When Tl₂ReTcS₄ (P1) is calculated with an optimally tuned hybrid (PBE-based), the short-range HFX fraction α_SR (tuned) is 19.7 % and the spread of the Wannier function used for tuning is 3.20 Å².

We ran an optimally tuned hybrid (PBE-based) on Zn₂GeS₄ (I-42m) and found that its short-range HFX fraction α_SR (tuned) is 29.3 % and its spread of the Wannier function used for tuning is 2.03 Å².

We ran an optimally tuned hybrid (PBE-based) on LiCu3Tc6Te3S8 (R-3c) and found that its short-range HFX fraction α_SR (tuned) is 25.1 % and its spread of the Wannier function used for tuning is 3.71 Å².

We ran an optimally tuned hybrid (PBE-based) on scandium molybdate (Pbcn) and found that its short-range HFX fraction α_SR (tuned) is 24.8 % and its spread of the Wannier function used for tuning is 1.07 Å².

When Ga₃AlN₄ (Pmn2₁) is calculated with an optimally tuned hybrid (PBE-based), the short-range HFX fraction α_SR (tuned) is 24.0 % and the spread of the Wannier function used for tuning is 1.74 Å².

We ran an optimally tuned hybrid (PBE-based) on NaCuAl₂Te₄ (I-4) and found that its short-range HFX fraction α_SR (tuned) is 38.2 % and its spread of the Wannier function used for tuning is 2.96 Å².

We ran an optimally tuned hybrid (PBE-based) on GaSi2P (R3m) and found that its short-range HFX fraction α_SR (tuned) is 22.9 % and its spread of the Wannier function used for tuning is 4.18 Å².

We ran an optimally tuned hybrid (PBE-based) on wolframite-type scandium tantalate and found that its short-range HFX fraction α_SR (tuned) is 25.3 % and its spread of the Wannier function used for tuning is 1.07 Å².

We ran an optimally tuned hybrid (PBE-based) on Bi₂OS₂ (P4/nmm) and found that its short-range HFX fraction α_SR (tuned) is 22.9 % and its spread of the Wannier function used for tuning is 2.80 Å².

When LiTiPtGa (F-43m) is calculated with an optimally tuned hybrid (PBE-based), the short-range HFX fraction α_SR (tuned) is 11.3 % and the spread of the Wannier function used for tuning is 6.11 Å².

When Cs₂La₂(SeO₃)(TeO₃)I₄ (Pm) is calculated with an optimally tuned hybrid (PBE-based), the short-range HFX fraction α_SR (tuned) is 53.7 % and the spread of the Wannier function used for tuning is 2.61 Å².

We ran an optimally tuned hybrid (PBE-based) on In₂WN₄ (Fd-3m) and found that its short-range HFX fraction α_SR (tuned) is 13.9 % and its spread of the Wannier function used for tuning is 2.15 Å².

We ran an optimally tuned hybrid (PBE-based) on CdIn₂SnP₄ (I-4) and found that its short-range HFX fraction α_SR (tuned) is 22.2 % and its spread of the Wannier function used for tuning is 3.42 Å².

We ran an optimally tuned hybrid (PBE-based) on calcium stannate (Pnma) and found that its short-range HFX fraction α_SR (tuned) is 26.4 % and its spread of the Wannier function used for tuning is 1.01 Å².

We ran an optimally tuned hybrid (PBE-based) on chalcopyrite copper aluminum ditelluride and found that its short-range HFX fraction α_SR (tuned) is 25.6 % and its spread of the Wannier function used for tuning is 5.31 Å².

We ran an optimally tuned hybrid (PBE-based) on CdZn₃(CN₂)₄ (I-42m) and found that its short-range HFX fraction α_SR (tuned) is 30.7 % and its spread of the Wannier function used for tuning is 1.18 Å².